Mo2AlSi3 [C2]; DFT-r2SCAN; net moment: 0.00 μB per atom
SnHgK₂Se₄ [I4̄2m, tetragonal]; crystal optics for second-harmonic generation (r²SCAN+rVV10's bands, shifted to HSE06's gap); shortest phase-matched harmonic: 529 nm; birefringence at 10600 nm: 0.436